DFT results

## 211 MAX phase V₂AlC, Zr substituting for vanadium (Zr_V), 1-in-16 replacement
AM05 results
D(E) averaged from about 0.4 eV below to about 0.4 eV above E_F: 0.546 states/eV per atom

## RhSn₂ (space group I4/mcm), Cr substituting for Rh (CrRh), 1-in-8 replacement
PBEsol results
D(E) averaged from about 0.4 eV below to about 0.4 eV above E_F: 0.431 states/eV per atom
spin polarisation in the vicinity of the Fermi level: -4.74 %
largest on-site spin moment: 2.559 Bohr magnetons

## Ti₇GaN₂ (space group Fm3̄m), O substituting for N (ON), 1-in-8 replacement
HSE12 results
remark: doubtful: the average over energy may be far from the value at the Fermi level itself, and can even change the other way
D(E) averaged from about 0.4 eV below to about 0.4 eV above E_F: 0.598 states/eV per atom

## W₂CrPdN (space group P4/mmm)
SCAN results
D(E) averaged from about 0.4 eV below to about 0.4 eV above E_F: 0.803 states/eV per atom